Task: estimate the HSE06 on r2SCAN+rVV10 geometries result for the 180° domain wall on (010) in polar orthorhombic (Pca21) ZrO2 (with the tetragonal pattern reversed and the polar layers in register, which is locally Pbca, strained across the polar axis by 0% along a and -3% along b) (remark: not checked against measurements).
Answer: σDW -42.7 mJ/m² and rigid-wall hopping barrier for one step, O staying in its cation tetrahedron 490.7 mJ/m²